First-principles data

amorphous InGaZnO4 of low density (4.75 g/cm³), O atom (bonded to 1 In and 2 Ga; 3.33 Å from the defect) at interstitial H (charge +1; as a hydroxyl; nearest metals Ga at 2.3 Å, Ga at 2.6 Å, In at 2.7 Å, Ga at 2.9 Å and Ga at 3.1 Å); HSE06 on r2SCAN geometries (remark: such values missed their lab check; a learned potential made the glass; includes a lasting rearrangement of the glass); quadrupole coupling C_Q of ¹⁷O 6.04 MHz
amorphous In-Ga-Zn-O (In:Ga:Zn = 1:3:2), O atom (bonded to 2 Ga and 2 Zn; 2.75 Å from the defect) at an O vacancy (charge +2; the missing O was bonded to 1 In and 2 Ga; nearest metals Ga at 2.3 Å, In at 2.3 Å, Ga at 2.8 Å, Ga at 3.2 Å and Ga at 3.2 Å); HSE06 on r2SCAN geometries (remark: such values missed their lab check; a learned potential made the glass); quadrupole coupling C_Q of ¹⁷O -2.60 MHz
amorphous In-Ga-Zn-O (In:Ga:Zn = 2:1:1), O atom (bonded to 3 In and 1 Ga; 3.81 Å from the defect) at an O vacancy (charge +2; the missing O was bonded to 3 In and 1 Zn; nearest metals In at 2.2 Å, In at 2.2 Å, In at 2.4 Å, Zn at 2.9 Å and In at 3.6 Å); r²SCAN (remark: such values missed their lab check; a learned potential made the glass; includes a lasting rearrangement of the glass); quadrupole coupling C_Q of ¹⁷O 2.55 MHz; field-gradient asymmetry η 0.65
amorphous In-Ga-Zn-O (In:Ga:Zn = 3:1:1), O atom (bonded to 4 In; 3.82 Å from the defect) at interstitial H (charge +1; as a hydroxyl; nearest metals In at 2.4 Å, In at 2.5 Å, In at 2.6 Å, Ga at 3.1 Å and In at 3.1 Å); HSE06 on r2SCAN geometries (remark: such values missed their lab check; a learned potential made the glass); quadrupole coupling C_Q of ¹⁷O 2.74 MHz